DFT results

Compound & Symmetry & Method & Result \\
\hline
Ag$_2$In$_2$SnSb & P$\bar{4}$m2, No. 115 & r2SCAN & formation energy 0.03 eV per atom \\
Ag$_4$InBi$_3$Sb$_4$ & Pm, No. 6 & optB88-vdW & volume 25.8 Å³ per atom \\